DFT results

With r2SCAN+D4, we obtain for the (01-11) surface of SbTe2 (space group P-3m1) a work function of 4.8 eV.
With r²SCAN, we obtain for the (010) surface of Cu2GeSe2S (space group Imm2) a work function of 5.0 eV.
With r²SCAN, we obtain for a (203)-oriented Ti2GaAl surface (space group P4/mmm, No. 123) a work function of 4.2 eV.
With r2SCAN+rVV10, we obtain for a (101)-oriented Th2GeSe surface (space group I41/amd, No. 141) a work function of 2.7 eV.
With r2SCAN+rVV10, we obtain for a (31-2)-oriented Rh5In4Al surface (space group C2/m, No. 12) a work function of 4.8 eV.
With r²SCAN, we obtain for a (11-20)-oriented Zr2Ga surface (space group P63/mmc, No. 194) a work function of 4.0 eV.
Calculations on a (151)-oriented RhPt6Ge surface (space group Cmcm, No. 63) with r²SCAN yield a work function of 5.3 eV.
With r2SCAN+rVV10, we obtain for a (10-12)-oriented Er2RhSi3 surface (space group P63/mmc, No. 194) a work function of 3.5 eV.
With r2SCAN+rVV10, we obtain for a (0001)-oriented Hf2CI2 surface (space group P-3c1, No. 165) a work function of 3.5 eV.
Calculations on a (111)-oriented MoGa2 surface (space group Fddd, No. 70) with r²SCAN yield a work function of 4.7 eV.
With r2SCAN+rVV10, we obtain for the (11-23) surface of LaTaC2 (space group R-3m) a work function of 2.6 eV.
Calculations on a (011)-oriented TiNb2Co2NiSi3 surface (space group P21/c, No. 14) (NSP calculation) with r²SCAN yield a work function of 4.0 eV.
With r²SCAN, we obtain for a (210)-oriented PdSnTe surface (space group P213, No. 198) a work function of 4.8 eV.
With r²SCAN, we obtain for a (10-10)-oriented Cu6GaGe surface (space group R-3m, No. 166) a work function of 4.7 eV.
With r²SCAN, we obtain for a (10-17)-oriented Ca3Sn2Te4 surface (space group R-3m, No. 166) a work function of 4.5 eV.
With r²SCAN, we obtain for a (101)-oriented CsPd2P4 surface (space group I4/mmm, No. 139) a work function of 2.9 eV.